r2SCAN+rVV10 predicts that a neutral Mo-site vacancy (V_{Mo}) (site 2 of 4) in Mo₄S₃Se₄Te in P3m1, trigonal (48-site supercell, all Δμ = 0 relative to the elemental phases) (remark: doubtful: it includes the strain energy of another functional's geometry) has a defect formation enthalpy ΔHf of 5.85 eV.